Within DFT (LDA), Al at the Ge position (5-fold site) in LaCuNiGe2 (Cmme) (1 in 12) (remark: doubtful: it includes the strain energy of another functional's geometry) is found to have an energy of substitution of 0.6 eV.

Y at the Sc position in 2H-ScCuO2 (1 in 8) was studied in DFT-HSE06, where its energy of substitution equals 0.4 eV.

Within AM05, KNa2Ag3P2 (R-3m) is found to have a computed largest energy gap near the Fermi level of 0.608 eV and a computed occupied-unoccupied gap of 0.608 eV.

Re at the Mn position in MnAgAl2 (P4/mmm) (1 in 8) was studied in optB88-vdW, where its density of states within about 0.4 eV of the Fermi energy equals 0.480 states/eV per atom, its spin polarisation of the electronic states near the Fermi level equals -17.67 %, its total spin moment m_s of the cell equals 16.76 μB and its maximum spin magnetic moment on a single atom equals 2.361 μB.

Within DFT-HSE06, Ga at the Zn position (site 1 of 3) in CdZn5Se6 (C222) (1 in 10) (remark: doubtful: it includes the strain energy of another functional's geometry) is found to have an energy of substitution of 1.6 eV.

a (100)-oriented Rh3Ga surface (I4/mmm) (5.7 Å film) was studied in DFT-r2SCAN, where its nearest-neighbor distance averaged over all atoms equals 2.620 Å, its film thickness measured between the outermost atomic centers equals 3.952 Å and its min. internuclear distance equals 2.604 Å.

Within r2SCAN+D3(BJ), NbMoS2Se2 (P-6m2) is found to have a unit-cell parameter a of 3.319 Å and a cell length c of 12.52 Å.

I at the S position (site 3 of 5) in a sheet of Mo3S5Te (1 in 15) was studied in DFT-HSE06 (remark: doubtful), where its IP equals 4.6 eV.

NbSn2S4Se2 (C2/m) was studied in DFT-r2SCAN, where its density of states within about 0.2 eV of the Fermi energy equals 0.224 states/eV per atom.

Ba8BO15 (Cm) was studied in DFT-r2SCAN, where its maximum spin magnetic moment on a single atom equals 0.080 μB.

The (100) surface of Nb4W5 (I4/mmm) (14.4 Å film) was studied in HISS, where its density of states within about 0.2 eV of the Fermi energy equals 0.575 states/eV per atom.

The (110) surface of Cr5Al (P4/mmm) (4.1 Å film) was studied in DFT-PBEsol, where its density of states within about 0.2 eV of the Fermi energy equals 1.099 states/eV per atom and its maximum spin magnetic moment on a single atom equals 0.000 μB.

MgTaIrZn (F-43m) was studied in GAM (remark: doubtful: it includes the strain energy of another functional's geometry), where its formation energy from the elements equals -0.1 eV atom⁻¹.

Within DFT-HSE06, Sn at the Sb position in Rb3SbF6 (R3) (1 in 4) (remark: doubtful: it includes the strain energy of another functional's geometry) is found to have an energy of substitution of 0.2 eV.

Within HSE12s, a (001)-oriented Ru6Al5P surface (Immm) (18.8 Å film) (remark: doubtful: it includes the strain energy of another functional's geometry) is found to have an E_surf of 2.6 J m-2.

Within HSEsol, a (100)-oriented CaYIr2Ga surface (Imm2) (10.1 Å film) is found to have a WF of 3.4 eV.

Within DFT-PBEsol, a (010)-oriented ScInN2 surface (Pmc2_1) (6.1 Å film) is found to have a computed E_g (direct) of 1.718 eV.

Sr2Ca4SeTe5 (C2/m) was studied in DFT-PBEsol (remark: doubtful), where its conduction-band effective mass equals 0.34 m_0.

a (10-10)-oriented Ta2Ni3Ge surface (P6_3/mmc) (4.2 Å film) was studied in DFT-PBEsol, where its E_surf equals 2.8 J m-2.

Rh3Ni5 (Cmmm) was studied in rMS-RPBEl, where its density of states within about 0.4 eV of the Fermi energy equals 1.350 states/eV per atom, its spin polarisation of the electronic states near the Fermi level equals -26.00 % and its maximum spin magnetic moment on a single atom equals 0.779 μB.

Within DD-RSH-CAM, Ca3NSb (P6_3/mmc) is found to have a computed largest energy gap near the Fermi level of 1.184 eV and a computed occupied-unoccupied gap of 1.184 eV.

Within SevenNet-l3i5 (machine-learned potential), Cd at the Ta position in 2H-tantalum disulfide (1 in 8) (remark: doubtful: it includes the strain energy of another functional's geometry) is found to have an energy of substitution of 3.5 eV.

a (001)-oriented sodium monophosphide surface (P2_12_12_1) (10.0 Å film) was studied in r2SCAN+rVV10 (remark: doubtful: it includes the strain energy of another functional's geometry), where its E_surf equals 0.4 J m-2.

Within DFT-PBEsol, Cl at the Se position (next to 1 Si and 1 Sn) in SnGe2SiSe8 (P2) (1 in 16) is found to have an energy of substitution of -0.1 eV.

Se substituting for P (site 4 of 6) in AlB2P3 (P3m1) (1 in 18) was studied in DFT-r2SCAN, where its energy of substitution equals 0.9 eV.

Within HISS, a (101)-oriented Ti3FeRh2 surface (P4/mmm) (5.6 Å film) is found to have a computed bandgap energy of 0.0 eV.

PrCo2Si2 (I4/mmm) was studied in DFT-r2SCAN, where its density of states within about 0.2 eV of the Fermi energy equals 0.845 states/eV per atom, its spin polarisation of the electronic states near the Fermi level equals 51.95 % and its maximum spin magnetic moment on a single atom equals 1.843 μB.

Within DFT-r2SCAN, Co at the Pd position (8-fold site) in Ti3Pd4 (R-3) (1 in 16) is found to have a density of states within about 0.4 eV of the Fermi energy of 0.957 states/eV per atom.

Sb at the Bi position in rhombohedral BiAlO3 (R3c) (7.14% Sb) was studied in DFT-HSE06, where its computed largest energy gap near the Fermi level equals 4.096 eV and its computed occupied-unoccupied gap equals 4.096 eV.

Mg4Rh7As6 (Im-3m) was studied in DFT-r2SCAN, where its density of states within about 0.4 eV of the Fermi energy equals 0.333 states/eV per atom.

a (100)-oriented YNiP2 surface (I-4m2) (3.8 Å film) was studied in DFT-PBEsol, where its E_surf equals 1.4 J m-2.

Within DFT-HSE06, Ca2MgO3 (Immm) is found to have an atomic volume of 12 Å^3/atom.